{"formula": "Ga₂Se₂Te", "sg": "Immm, no. 71", "xc": "HISS", "remark": "doubtful", "mean density of states in a window of roughly ±0.2 eV centred on EF [states/eV per atom]": 0.153}